r2SCAN ΔSCF on r2SCAN+rVV10 geometries predicts that an O atom (bonded to C, and to Hf of the surface) of intact adsorbed dicobalt hexacarbonyl tert-butylacetylene on fluorinated (-111) surface of monoclinic HfO2 with 18.3 F atoms per nm² (coverage = 0.76/nm2) (remark: its lab check passed, but had no case like this; the surface is metastable, as it has a lower form; a bond of the surface opens; less sure, as electrons probably drifted into a level that the hole pulls down) has a BE(O 1s) relative to E_vac of the surface prior to adsorption (single-line experimental calibration) of 539.67 eV, a binding energy offset of the oxygen 1s photoemission peak from the substrate's own peak of 1.83 eV and a screening component of the substrate-referenced oxygen 1s binding-energy shift of 0.42 eV.